At the HSE06 level, NaRhGeO4 (P21/m) shows a calculated minimum direct energy gap of 3.68 eV. According to r²SCAN, static, by perturbation theory, LiBi$_{2}$VO$_{6}$ (R3) has a static powder d$_{eff}$ of 17.30 pm/V and a largest zero-frequency second-harmonic coefficient d for co-polarized fields of 25.55 pm/V. According to r²SCAN+rVV10, Be$_{6}$As$_{2}$Se$_{3}$ (I$\bar{4}$m2) has a ΔH$_{f}$ of -0.59 eV/atom. According to HSE06+D3, ordered Mg$_{0.5}$Cd$_{0.5}$S (R3m) has a volume of 23.1 Å3/atom. According to Boltzmann equation in PET-MAD, on a structure that the potential relaxed and DFT didn't, Cs$_{3}$GaSb$_{2}$ (Immm) (temperature: 300) has a relative coherence contribution to the lattice thermal conductivity at room temperature (BTE, machine-learned potential) of 24.00 %, a four-phonon scattering fraction for heat-carrying phonons at room temperature (BTE, MLIP) of 20.0 %, a mean free path above which phonons carry half of the heat at room temperature (Boltzmann transport, machine-learned potential) of 9.1 nm, a κ$_{L}$ along a at room temperature (MLIP, BTE) of 0.31 W/(m·K), a κ$_{lat}$ along the b axis at room temperature from the phonon Boltzmann equation with a machine-learned potential of 0.32 W/(m·K) and a c-axis lattice thermal conductivity at room temperature from the Boltzmann transport equation with a machine-learned potential of 0.20 W/(m·K). At the r²SCAN+U level, CoGeNb$_{2}$O$_{8}$ (C2/m) shows a highest magnetic moment on any atom of 2.59 μB, a magnetization of 0.00 T and a min(E$_{non}$-FM) − E$_{FM}$ of -6 meV per magnetic atom. According to HSE06, CrTiNbO$_{6}$ (P312) (wavelength: 193) has a refractive index n at 193 nm from the HSE06 band structure of 2.18 and a double refraction at 193 nm calculated from HSE06 hybrid-functional bands of 0.020. At the PBEsol level, La$_{3}$GaO$_{6}$ (R$\bar{3}$) shows a crystal density of 6.25 g/cm3 and an energy relative to competing phases of 118 meV per atom. At the r²SCAN+U level, Bi$_{2}$NiO$_{4}$ (P4/ncc) shows a K$_{0}$ of 71 GPa. At the r2SCAN level, InGa$_{12}$AlN$_{14}$ (Pmm2) shows a crystal density of 6.02 g/cm3, an energy relative to competing phases of 23 meV per atom and an E$_{coh}$ per atom of 4.49 eV/atom. At the r2SCAN level, a (11$\bar{1}$)-oriented Cr$_{2}$N surface (P2$_{1}$/c) shows a surface energy of 1.64 J/m^2. At the HSE06 level, Tl$_{2}$ZnSiTe$_{4}$ (I$\bar{4}$2m) shows a volume of 31.4 Å3/atom. According to r²SCAN+rVV10, Cs$_{2}$Te (Pnma) has a crystal density of 4.48 g/cm3, an energy relative to competing phases of -163 meV per atom and an E$_{coh}$ per atom of 2.61 eV/atom. Experimentally, Cs2Te (Pnma) has a density of 4.3 g/cm³ (pycnometric). According to r2SCAN, Hg$_{2}$Si$_{3}$O$_{8}$ (P2$_{1}$/c) has a ΔH$_{f}$ of -2.17 eV/atom. At the HSE06 level, Mg$_{5}$Al$_{6}$O$_{14}$ (P2/m) shows a calculated minimum direct energy gap of 6.49 eV. At the r²SCAN+rVV10 level, CsAg3Hg2SnAs4Se12 (C2) shows a volume of 28.2 Å3/atom. According to r2SCAN, Ni$_{3}$PdO$_{8}$ (R$\bar{3}$m) has a magnetic moment of 0.00 μB/atom. According to r2SCAN, Ag2ZnSiTe4 (I-42m) has a ΔH$_{f}$ of -0.20 eV/atom. According to r2SCAN, Ru$_{3}$V$_{2}$O$_{10}$ (P4$_{2}$/mnm) has a K$_{0}$ of 256 GPa. At the HSE06 level, Cu$_{2}$OF$_{2}$ (C2/c) shows a volume of 11.4 Å3/atom. At the HSE06 level, Cs$_{3}$Al$_{3}$OSe$_{4}$S (P$\bar{1}$) (temperature: 300) shows a phonon thermal conductivity along c at room temperature from Boltzmann transport calculations with the HSE06 hybrid functional of 0.69 W/(m·K). According to a learned potential, Reuss's bound at 300 K, on a structure that the potential relaxed and DFT didn't, Sc3Co4Cu (Im-3m) has a Reuss bulk modulus at room temperature from a machine-learning interatomic potential of 116.1 GPa. According to Meep, on r²SCAN, YI2 (I4/mmm) has a WGP extinction ratio at 193 nm of 29.3 dB and a WGP transmission T (λ = 193 nm) of 27 %. According to r2SCAN, LaV$_{3}$O$_{9}$ (P2$_{1}$/m) has a magnetic moment of 0.00 μB/atom. According to r2SCAN, Ca$_{2}$TiO$_{3}$ (Immm) has a shear modulus of 79 GPa and a Young's modulus of 194 GPa. According to phonons alone in r²SCAN, at 300 K, Zr3Nb2Ge3 (P63/mcm) (spin-orbit: if heavy) has an intrinsic (phonon-limited) resistivity ρ at room temperature of 61.68 μΩ·cm and an electronic mean free path ℓ at room temperature of 3.9 nm. According to r2SCAN, Cu$_{2}$GaAlSe$_{4}$ (I$\bar{4}$2m) has a crystal density of 5.17 g/cm3, an energy relative to competing phases of 13 meV per atom and an E$_{coh}$ per atom of 3.69 eV/atom. At the r2SCAN level, a (11$\bar{2}$3)-oriented CuNbO$_{3}$ surface (R$\bar{3}$c) shows a surface energy of 0.87 J/m^2. At the r²SCAN+rVV10 level, VW$_{2}$Se$_{2}$S$_{2}$ (P$\bar{1}$) shows a wavenumber of the softest optical phonon of 106 cm^-1. At the r2SCAN level, Co$_{2}$Ni (Pnma) shows a highest magnetic moment on any atom of 2.01 μB, a magnetization of 1.60 T, an absolute spin polarisation at the Fermi level of 68 % and a min(E$_{non}$-FM) − E$_{FM}$ of 161 meV per magnetic atom. At the r²SCAN, for the best-conducting or the mean polarisation level, Mg$_{2}$Hf$_{6}$CN$_{7}$ (Fm$\bar{3}$m) shows a first plasmon energy E$_{p}$ (best-conducting or mean polarisation) of 2.41 eV. According to r²SCAN, for the best-conducting or the mean polarisation, AlHf$_{7}$N$_{8}$ (P3m1) has a first plasmon energy E$_{p}$ (best-conducting or mean polarisation) of 3.29 eV.